Calculated properties

We ran r2SCAN meta-GGA on beta-Ti3Au (Pm-3n, #223) and found that its lattice constant a is 5.087 angstrom. When it is measured, a = 5.094 Å (A15).
We ran GGA-PBE on a Li_Mg center in magnesium gallium oxide (I4_1/amd, #141) (substitution level 1/4) and found that its lattice constant a is 5.963 angstrom, its cell length c is 8.478 angstrom, its mean dopant–neighbour distance over the 4 closest atoms is 2.002 angstrom and its relative change in volume per atom is -0.307 %.
We ran GGA-PBEsol on In6PAs5 (P3m1) and found that its lattice constant a is 4.281 angstrom and its cell length c is 20.97 angstrom.
We ran r2SCAN meta-GGA on ZrTiSi2 (Pmn2_1, #31) and found that its lattice constant a is 3.714 angstrom, its unit-cell edge length b is 6.754 angstrom and its cell length c is 5.173 angstrom.